First-principles data

Mn2ReFeB4 (Pm) | r²SCAN | average distance from Mn to its 7 nearest neighbors 2.237 Å | average distance from Re to its 7 nearest neighbors 2.253 Å